Calculated properties

HSE06@PBE predicts that ordered Ga$_{0.5}$Al$_{0.5}$N(11$\bar{2}$0) surface [No. 156] (9.4 Å thick film) has an electron affinity of 3.09 eV.
HSE06 hybrid DFT gives a sheet of Bi2Sb4Se6Te3 an electron affinity of 4.70 eV.
DFT (PBE) predicts that ordered CdSe$_{0.5}$Te$_{0.5}$(11$\bar{2}$0) surface [No. 160] (4.5 Å thick film) has an electron affinity of 3.57 eV.
DFT (PBEsol) predicts that CsSbO$_{2}$(001) surface [No. 15] (7.1 Å thick film) has an electron affinity of 1.93 eV.
r2SCAN meta-GGA predicts that the (11-20) surface of wurtzite AgBr [P63mc] (17.4 Å film) has an electron affinity of 4.56 eV. When AgBr (Fm-3m) is measured, the electron affinity is 3.5 eV (approximate value).
r2SCAN meta-GGA gives aluminium tantalate(001) surface [No. 12] (18.6 Å thick film) an electron affinity of 2.90 eV.
DFT (PBE) gives monoclinic zirconium oxide(010) surface (10.5 Å thick film) an electron affinity of 1.68 eV. Experiment gives ZrO2 (phase not stated) an electron affinity of 2.4 eV.
DFT-LDA gives t-hafnium dioxide(100) surface (7.1 Å thick film) an electron affinity of 2.43 eV. As measured, HfO2 (phase not stated) has an electron affinity of 2.5 eV.
r2SCAN meta-GGA gives CuGaSSe(010) surface [No. 9] (11.7 Å thick film) an electron affinity of 4.10 eV.
r2SCAN meta-GGA predicts that B1 magnesia(001) surface (6.3 Å thick film) has an electron affinity of 1.30 eV. When MgO (Fm-3m) is measured, the electron affinity is 1 eV.
DFT (PBEsol) predicts that an atomically thin sheet of platinum(IV) sulfide [No. 164] (1L) has an electron affinity of 4.70 eV.
r²SCAN+rVV10 gives the (110) surface of GeSiO4 [I41md] (8.6 Å film) an electron affinity of 5.03 eV.
DFT (PBEsol) gives monoclinic silver(I) carbonate(001) surface (4.9 Å thick film) an electron affinity of 4.34 eV.
DFT (PBE) predicts that InAl$_{2}$N$_{3}$(11$\bar{2}$0) surface [No. 156] (6.5 Å thick film) has an electron affinity of 4.11 eV.
HSE06@PBE gives a sheet of ZrSn2S6 [C2/m] (2 layers) an electron affinity of 5.36 eV.
DFT (PBEsol) predicts that the (100) surface of In2GaAs3 [I-4m2] (6.3 Å film) has an electron affinity of 4.67 eV.